Computed values

Compound, Space group, Theory, Magnitude of C_Q(Li) [MHz], Highest-frequency Li NQR line [MHz], Electric field gradient V_zz at Bi [×10²¹ V/m²], Bi-site field-gradient asymmetry parameter, Magnitude of C_Q(Bi) [MHz], Highest-frequency Bi NQR line [MHz]
KLiBiCl5, C2/c, r2SCAN+rVV10, 0.030, 0.016, 13.4, 0.18, 136, 22.7